We ran r2SCAN meta-GGA on a two-dimensional structure of lead bromide chloride and found that its ionisation energy is 7.48 eV.

We ran HSE06@PBE on Ge2N2O [Cmc21] and found that its calculated bandgap energy is 4.09 eV.

We ran DFT (PBE) on AgNa2Sb [Cmcm] and found that its ΔHf is -0.37 eV per atom.

We ran DFT (PBE) on Si3C [R3m] and found that its electronic density of states near the Fermi level (within about 0.2 eV) is 0.187 states/eV per atom and its mean magnitude of the group velocity on the Fermi surface is 6.434 10⁵ m/s.

We ran DFT (PBE) on a (11-20)-oriented MoTiC surface [P3m1] (thickness t = 7.5 Å) and found that its specific surface energy is 2.95 J m-2.

When ordered Hf0.5Ti0.5N [C2/m] is calculated with DFT (PBEsol), the ΔHf is -1.93 eV per atom.

When Al10InMg [C2/m] is calculated with BLYP, the calculated bandgap energy is 0.00 eV.

When neutral Si on the Ge site (Si(Ge)) (site 2 of 4) in Si8CGe7 [P1] (32-atom simulation cell) is calculated with r2SCAN meta-GGA, the calculated width of the largest electronic gap close to EF is 0.563 eV and the calculated electronic gap between occupied and empty levels is 0.563 eV.

When Fe3Mo3Ge2 [Pmmm] is calculated with DFT (PBE), the ΔHf is 0.05 eV per atom.

When a (010)-oriented orthorhombic dinickel germanide surface (thickness t = 7.6 Å) is calculated with DFT-LDA, the electronic density of states near the Fermi level (within about 0.2 eV) is 0.629 states/eV per atom.

When neutral Co on the Nb site (Co(Nb)) in ordered Ta0.5Nb0.5Co2 [F-43m] (24-atom cell, μi = μi(pure element)) is calculated with MACE-MPA-0 (machine-learned potential), the E_form is 0.52 eV.

We ran DFT (PBEsol) on a (110)-oriented film of iron platinum (thickness of about 8 Å, with substitution of the outermost Fe by Co) and found that its average nearest-neighbor distance ⟨dNN⟩ is 2.538 Å, its vertical distance between the top and bottom atoms is 5.590 Å and its nearest-neighbour separation between a substitutional atom and the host film is 2.520 Å.